CaHfN2 (space group P43212) by HSE06 hybrid DFT => theoretical smallest valence-to-conduction band separation at the same k-point 2.81 eV, theoretical band gap in the presence of spin-orbit coupling 2.79 eV
Rb$_{2}$Pd$_{3}$S$_{4}$ (001) surface (space group Fddd, orthorhombic) by r2SCAN meta-GGA => ionization potential 3.76 eV
2H-LiNbSe$_{2}$, H in an interstitial position by r²SCAN, against HSE06's band edges => defect donor level below the conduction band edge 0.19 eV, ionization energy of the deepest defect level, measured from the nearer band edge 0.19 eV, H⁺ interstitial formation energy at the valence band edge 0.85 eV
CaZn$_{2}$As$_{2}$ (space group P$\bar{3}$m1, trigonal) by HSE06 with spin-orbit coupling where it matters, at 300 K => valence-band DOS effective mass m$_{d}$* from HSE06 0.33 m_e
ZnIn$_{2}$GeN$_{4}$ (space group I$\bar{4}$2m, tetragonal) by HSE06+D3 => magnetic moment 0.00 μ_B/atom
GdHf$_{2}$N$_{3}$ (space group P$\bar{3}$m1, trigonal) by r2SCAN meta-GGA => volume per atom 12.6 Å³ per atom
Mn4Co3 (space group R-3), (14-50) surface by r2SCAN meta-GGA (remark: on (14−50), next to Mn) => activation barrier E$_{a}$ for dissociative adsorption of H$_{2}$O(g) calculated with the r2SCAN functional 0.13 eV, E$_{a}$(H$_{2}$O* dissociation, r2SCAN) 0.64 eV, r²SCAN transition state energy for dissociative chemisorption of H$_{2}$O 0.13 eV
Ca$_{2}$SeS (space group R$\bar{3}$m, rhombohedral) by r²SCAN+rVV10 => volume per atom 24.3 Å³ per atom
InAl$_{2}$As$_{3}$ (space group Cc, monoclinic) by an optimally tuned hybrid (PBE-based, with a spin-orbit correction) => min. direct gap minus E$_{g}$ (optimally tuned hybrid DFT) 0.00 eV
Sc$_{5}$As$_{2}$S (space group Pnma, orthorhombic) by r²SCAN+rVV10 => D$_{calc}$ 4.50 g/cm^3, E$_{compound}$ − E$_{competing}$ phases 3 meV/atom, E$_{coh}$ 5.17 eV atom⁻¹, DOS(E$_{F}$) 0.63 per eV per atom
Mg$_{2}$ZnTeS$_{2}$ (space group Cmc2$_{1}$, orthorhombic) by HSE06 hybrid DFT => theoretical smallest valence-to-conduction band separation at the same k-point 3.47 eV, theoretical band gap in the presence of spin-orbit coupling 3.32 eV, D$_{calc}$ 3.41 g/cm^3, E$_{compound}$ − E$_{competing}$ phases 69 meV/atom
Rb$_{2}$In$_{4}$O$_{7}$ (11$\bar{2}$0) surface (space group P$\bar{3}$1m, trigonal) by r2SCAN meta-GGA => ionization potential 5.51 eV
Bi$_{3}$CoNb$_{12}$O$_{36}$ (space group P1, triclinic) by r2SCAN meta-GGA => D$_{calc}$ 5.72 g/cm^3, E$_{compound}$ − E$_{competing}$ phases 51 meV/atom, E$_{coh}$ 6.23 eV atom⁻¹
Hf₂TcGa₂ (space group P4/mbm) by r2SCAN meta-GGA => D$_{calc}$ 11.55 g/cm^3, E$_{compound}$ − E$_{competing}$ phases -4 meV/atom, E$_{coh}$ 5.51 eV atom⁻¹, DOS(E$_{F}$) 0.30 per eV per atom
La$_{3}$Ag$_{3}$Bi$_{4}$ (110) surface (space group I$\bar{4}$3d, cubic) by r2SCAN meta-GGA => ionization potential 4.38 eV
Li$_{2}$MnW$_{2}$O$_{8}$ ($\bar{1}$11) surface (space group P$\bar{1}$, triclinic) by r²SCAN+U => E$_{ads}$ (H$_{2}$O, metal/metalloid ion site) -0.91 eV, E$_{ads}$ (CO, metal/metalloid ion site) -0.32 eV, adsorption energy difference (CO minus H$_{2}$O) at a metal or metalloid cation site 0.59 eV
Zr$_{5}$Sb$_{3}$S (space group P6$_{3}$/mcm, hexagonal) by RPBE => ΔE_CO* (RPBE) -1.814 eV
Bi$_{3}$InS$_{6}$ (space group R3m, rhombohedral) by r²SCAN+rVV10 => D$_{calc}$ 6.16 g/cm^3, E$_{compound}$ − E$_{competing}$ phases 42 meV/atom, E$_{coh}$ 3.35 eV atom⁻¹
Pt$_{5}$PbSi (space group P4/mmm, tetragonal) by DFT (PBEsol) => shear modulus μ 64 GPa, Young modulus 173 GPa
Mn2ScO6 (space group P-31m) by r2SCAN meta-GGA => D$_{calc}$ 4.55 g/cm^3, E$_{compound}$ − E$_{competing}$ phases 69 meV/atom, E$_{coh}$ 5.42 eV atom⁻¹, DOS(E$_{F}$) 0.67 per eV per atom
Zn4TeS3 (space group P-43m) by r²SCAN+rVV10 => enthalpy of formation -0.81 eV atom⁻¹
Li$_{4}$OCl$_{2}$ (space group I4/mmm, tetragonal) by r2SCAN meta-GGA => shear modulus μ 29 GPa, Young modulus 72 GPa
Ba$_{5}$Nb$_{3}$O$_{12}$F (space group P6$_{3}$/m, hexagonal) by r²SCAN+rVV10 => incompressibility 63 GPa
Cd$_{8}$Zn$_{8}$Te$_{12}$Se$_{3}$S (space group C2, monoclinic) by HSEsol => magnetic moment 0.00 μ_B/atom